First-principles data

Calculations on SrPdCuZn (R3m, #160) with r2SCAN+D3(BJ)-ATM yield a formation energy of -0.39 eV/atom. Calculations on Hf3PtSe8 (P-3m1, #164) (+1.6% (0001) biaxial strain, out-of-plane dimension fixed) with r2SCAN+D3(BJ) (remark: without LO-TO splitting) yield a highest zone-center phonon frequency of 230 cm-1. With rev-vdW-DF2, we obtain for LiZnSn (F-43m) a formation energy of -0.03 eV/atom. With vdW-DF2, we obtain for BC8 elemental silicon (biaxial ε_∥ = -0.5%, (111) plane) an energy relative to the unstrained cell of 0.530 meV/atom and a mean in-plane stress, positive in tension of -0.861 GPa. With PBEsol, we obtain for Cu2CdSiSSe3 (Cm, #8) (-1.6% uniaxial deformation along [100]) a lowest optical phonon at the zone centre (negative if imaginary) of 46.32 cm⁻¹. Calculations on SrCu2 (P6/mmm, #191) with r2SCAN (remark: without LO-TO splitting) yield a highest zone-center phonon frequency of 189 cm-1. With PET-OMAD-S (machine-learned potential), we obtain for Y3InN (Pm-3m) a shear modulus (Hill average) of 64.42 GPa, a Young's modulus (Hill average) of 155.2 GPa, an elastic constant C11 of 170.3 GPa, an elastic constant C12 of 45.98 GPa, an elastic constant C44 of 65.97 GPa and a highest zone-centre vibration of the computed cell of 399.5 cm⁻¹. Calculations on indium orthovanadate (F-43m, #216) (lattice fixed to that of InTaO4) with SevenNet-0 (machine-learned potential) yield a lowest optical phonon at the zone centre (negative if imaginary) of 118.9 cm⁻¹. Calculations on SrNiSeO6 (P312, #149) (pressurized to 6 GPa) with PBEsol+DMFT yield a largest lasting moment of a d shell in the paramagnet of 0.016 μB and a largest instantaneous moment of a d shell of 1.171 μB. Calculations on SrCuN (P42/mmc) with r2SCAN yield a lowest optical phonon at the zone centre (negative if imaginary) of 116.6 cm⁻¹. Calculations on Sc3Pb (P63/mmc, #194) with PET-OMat-S (machine-learned potential) yield an elastic constant C44 of 38.08 GPa, a Poisson's ratio (Hill average) of 0.258, a longitudinal speed of sound in a polycrystal of 4.103 km/s, a transverse speed of sound in a polycrystal of 2.342 km/s and an elastic Debye temperature of 269.5 K. Calculations on Sn3ZnO4 (Amm2, #38) with vdW-DF3-opt2 yield a computed band gap of 0.85 eV. With PBEsol, we obtain for Rb2KTlI4 (P2/m, #10) (remark: doubtful) a hole mass (harmonic mean over directions) of 1.559 m_e. With WC, we obtain for Mg2Cd3Te5 (I-4m2, #119) (+0.8% uniaxial deformation along [100]) a volume of 33.8 Å³/atom. Calculations on MgZr2N (R3m) with PBEsol yield a computed band gap of 0.00 eV. Calculations on Ti3Te5Se (R3, #146) with rev-vdW-DF2 (remark: doubtful: it includes the strain energy of another functional's geometry) yield a formation energy of -0.78 eV/atom.